DFT results

Q: What does DFT-r2SCAN give for He trapped at a vacancy of Si in WSi2 [I4/mmm] (remark: not checked against measurements)?
A: The log10 of the vacancies per host atom needed to trap half of the He (100 °C) is -52.6, the log10 of the vacancies per host atom needed to trap half of the He (400 °C) is -29.4 and the log10 of the vacancies per host atom needed to trap half of the He (800 °C) is -18.7.